Task: estimate the hybrid DFT (HSE06) result for a B atom occupying a C lattice site next to a Ga atom occupying a Si lattice site in 4H-SiC (4H polytype, charge -1, spin 1/2, on the hexagonal site of Si and the quasi-cubic site of C, about Cs symmetry, nucleus: C with 4 Si at 1.87 to 1.90 Å, 2.99 Å from the atom with the most spin, mean of 2 alike).
Answer: principal ¹³C hyperfine coupling constant of smallest magnitude 10.1 MHz, principal ¹³C hyperfine coupling constant of intermediate magnitude 10.4 MHz, ¹³C hyperfine principal value A_zz (largest in magnitude) 26.6 MHz and core-polarization contribution to the ¹³C isotropic hyperfine coupling constant -5.88 MHz